{"compound": "amorphous InGaZnO4 surface at a coverage of 6.9 OH per nm²", "system": "N atom (bonded to 2 H and C, and to Ga of the surface; donating an H bond to O) of intact adsorbed aniline, adsorbate coverage of 0.86 per nm²", "method": "r²SCAN on r²SCAN+rVV10 geometries", "remark": "one small patch, and a learned potential made the glass; the surface is metastable, as it has a lower form", "Bader charge on N in the ground state [e]": -1.30, "net Bader charge of the core-ionized nitrogen atom, core-hole charge included [e]": -1.28, "number of electrons gained by the adsorbate on core-hole formation from Bader analysis, which overestimates the charge transfer": 0.17}
{"compound": "monoclinic ZrO2", "space_group": "P21/c", "system": "vanadium (V, which isn't a vacancy) on Zr's site", "method": "r²SCAN", "on-site magnetic moment of V in the -2 charge state, integrated over the PAW sphere [μ_B]": 2.52}
{"compound": "gaseous Si(OH)3(OEt)", "system": "name: ethoxytrihydroxysilane", "method": "ωB97M-V//ωB97X-D3(BJ)", "remark": "not checked against measurements", "vertical ionisation energy (VIE) [eV]": 10.65, "adiabatic IP [eV]": 9.69}
{"compound": "amorphous Al2O3 with 7.2 F atoms/nm²", "system": "surface Al atom (bonded to F and 3 O; 1.6 Å below the adsorbate-free surface's top heavy atom) beside intact adsorbed H2S, adsorbate coverage of 0.90 per nm²", "method": "PBEsol ΔSCF on r²SCAN+rVV10 geometries", "remark": "its lab check passed, but had no case like this; one small patch, and a learned potential made the glass; the surface is metastable, as it has a lower form; its calibration, in a metal, may not carry over; a bond of the surface opens", "Al 2p3/2 XPS binding energy referred to the vacuum level of the surface before adsorption and calibrated to a single measured peak [eV]": 80.79}
{"compound": "GeSi3", "space_group": "P-4m2", "system": "Cr on Ge's site, an ordered alloy", "method": "HSE", "remark": "less sure for a partly filled d or f shell; this method missed its lab check", "(0/-1) charge transition level above the VBM [eV]": 0.69, "(0/-1) charge transition level below the CBM [eV]": 0.23}
{"compound": "solid Rh(hfac)3", "system": "molecular solid, space group: P21/c, formula units per primitive cell: 4, packing: hypothetical, from the Cr analog", "method": "r²SCAN-D4//rev-vdW-DF2", "remark": "the same calculation in rev-vdW-DF2 missed its lab check on differences between like compounds", "static-lattice sublimation energy [kJ/mol]": 125.1, "ΔH_sub(298 K) estimated as ΔE_static − 2RT [kJ/mol]": 120.1, "static sublimation energy (D4 dispersion term only) [kJ/mol]": 79.6}
{"compound": "bare Si0.5Ge0.5(100), with buckled dimers (p(2×2))", "system": "I atom (bonded to Si of the surface) of reacted SiH2I2 (split into H2ISi (on Ge and Si) and I (on Si)), coverage 0.82 per nm²", "method": "HSE06 ΔSCF on r²SCAN+rVV10 geometries", "remark": "its lab check passed, but had no case like this; one random arrangement of the alloy; other products may be lower", "I 3d5/2 XPS binding energy referred to the vacuum level of the surface before adsorption and calibrated to a single measured peak [eV]": 624.50}
{"compound": "diamond cubic elemental silicon", "system": "Zn_Si, neutral defect with 2 unpaired electrons, concentration 1 × 10²⁰ cm⁻³", "method": "HSE06 (partly with r²SCAN force constants) + T-matrix and Boltzmann transport", "remark": "the same calculation in r2SCAN missed its lab check; leaves out scattering by the defect's spin or reorientation; rough, as its electronic state depends on the k-points", "lattice thermal conductivity at room temperature with defect scattering from the mass difference only [W/(m K)]": 118, "phonon thermal conductivity at room temperature with defect-induced force-constant changes but no mass difference [W/(m K)]": 80.8}